Simulation summary

The band of the antisymmetric deformation of CH3 bonded to two Mo and Pt (the lower in wavenumber of 2 such; one mode per cell) at the reacting site after the step Pt(MeCp)Me3 → Pt(MeCp)Me2* + Me* on bare Mo(110) (1.1 nm² cell) was studied in r2SCAN+rVV10 (remark: not checked against measurements; other bonds also changed, which the equation doesn't show; the product may have lower forms), where its infrared intensity (per cell, field normal to the surface) equals 0.6 km/mol.

The band of the bend of OH bonded to Ga and Ti (the lower in wavenumber of 2 such; one mode per cell) at the reacting site after the step O-H* + TiCl4 → O-TiCl3* + HCl on amorphous InGaZnO4 with 6.9 OH per nm² (1.2 nm² cell) was studied in DFT (PBEsol) (remark: not checked against measurements; one small patch, and a learned potential made the glass; the product may have lower forms), where its infrared intensity (per cell, field normal to the surface) equals 12 km/mol.

The band of the rock of CH3 bonded to C (mixed with the twist of CH2 bonded to C and S; rock of CH2 bonded to C and S; one mode per cell) at the reacting site after the step OH* + EtSH → SEt* + H2O on hydroxylated monoclinic HfO2(-111) with terminal and bridging OH densities of 2.3 and 2.3 nm⁻² respectively (lateral cell size 1.3 nm²) was studied in r2SCAN+rVV10 (remark: not checked against measurements; the product may have lower forms), where its infrared intensity (per cell, field normal to the surface) equals 0.4 km/mol.

The band of the rock of CH3 bonded to N (mixed with the antisymmetric N-C stretch of CH3 bonded to N; the 3rd highest in wavenumber of 3 such; 2 modes per cell) at the reacting site before the step NMe2* → MeN=CH2* + H* (earlier: NMe2 is adsorbed alone) on bare (0001)-oriented Ru (lateral cell size 1.0 nm²) was studied in r2SCAN+rVV10 (remark: not checked against measurements), where its infrared intensity (per cell, field normal to the surface) equals 0.0 km/mol.

The band of the Si-O stretch of OH bonded to Si (mixed with the bend of OH bonded to Si; motion of the slab's own bonds; 9 modes per cell) at the reacting site before the step O-H* + Si(nPr)(OMe)3 → O-Si(nPr)(OMe)2* + MeOH on hydroxylated (101) face of α-cristobalite SiO2 with 4.9 OH nm⁻² present as single silanols (lateral cell size 1.6 nm²) was studied in rev-vdW-DF2 (remark: not checked against measurements), where its infrared intensity (per cell, field normal to the surface) equals 630 km/mol.

Within DFT (PBEsol), the band of the symmetric C-H stretch of CH3 bonded to Si (the higher in wavenumber of 2 such; 2 modes per cell) at the reacting site after the step SiMe3(NMe2) → SiMe3* + NMe2* on bare GaN(10-10) surface (lateral cell size 1.0 nm²) (remark: not checked against measurements; the product may have lower forms; rough, from few k-points) is found to have an infrared intensity (per cell, summed over both in-plane directions) of 28 km/mol.

Within DFT (PBEsol), the band of the bend of NH bonded to two Si (the 4th highest in wavenumber of 4 such; one mode per cell) at the reacting site after the step N-H* + SiCl4 → N-SiCl3* + HCl on β-Si3N4(0001) with NH2 and NH coverages of 6.0 and 6.0 nm⁻² (lateral cell size 1.5 nm²) (remark: not checked against measurements; the product may have lower forms) is found to have an infrared intensity (per cell, field normal to the surface) of 4.6 km/mol.

The band of the bend of CH bonded to two C (the 6th highest in wavenumber of 7 such; one mode per cell) at the reacting site after the step Si-H* + CoCp2 → Si-C5H5* + CoH(C5H5) on H-terminated Si(100)-(2×1) (one H per dimer atom) (lateral cell size 1.2 nm²) was studied in r2SCAN+rVV10 (remark: not checked against measurements; the product may have lower forms), where its infrared intensity (per cell, field normal to the surface) equals 47 km/mol.